DFT results

[BLYP] double perovskite FeCa₂SbO₆ (remark: not the ground state): calculated largest spacing between adjacent energy levels near the Fermi level = 0.493 eV, calculated energy gap between occupied and unoccupied states = 0.493 eV
[N12-SX] monoclinic ordered Cd₀.₂₅Zn₀.₇₅S₀.₇₅Se₀.₂₅ in Cm, monoclinic, (010) surface, 3.9 Å film: conduction band minimum below the vacuum level = 2.80 eV
[rev-vdW-DF2] Zr3NbTe8 in R-3m, Sb substituting for Nb, 1 in 4 (remark: doubtful: it includes the strain energy of another functional's geometry): substitution energy = 1.61 eV
[r2SCAN+D3(BJ)] trigonal titanium nitride Ti₂N in P3̄1m, trigonal, (101̄1) surface, 12.9 Å film: workfunction = 2.97 eV
[r2SCAN+D3(BJ)] CaInN in P4/nmm, (100) surface, 10.9 Å film: workfunction = 3.09 eV
[HSE06] tetragonal intermetallic VPd₉Sn₂ in P4/mmm, tetragonal, In_Sn, 1 in 4: N(E) within ~0.4 eV of E_F = 0.316 states/eV per atom, spin polarization P close to the Fermi level = 6.22 %, highest spin moment of any atom = 1.983 μ_B
[PBEsol] tetragonal intermetallic CrCo₅Al₄ in P4/mmm, tetragonal: cell parameter a = 2.819 angstrom, unit-cell edge length c = 14.16 angstrom, mass per unit volume = 6.710 g/cm3, average nearest-neighbour interatomic distance = 2.437 angstrom, shortest interatomic distance d_min = 2.413 angstrom
[r2SCAN] 1T-TaS₂ in P3̄m1, trigonal, O_S, 5.56% O (remark: doubtful: the cells may differ in a second way, such as a distortion that only some of them made, so their differences needn't come from the stated change): N(E) within ~0.4 eV of E_F = 0.376 states/eV per atom